DFT results

crystal, case, theory, shortest F-Ru bond length between adsorbate and surface [Å]
"F2/Ru(0001), clean surface", "coverage 0.99 per nm², reacted: split into 2 × F (on Ru), 1 F-F bond opened", RPBE, 2.25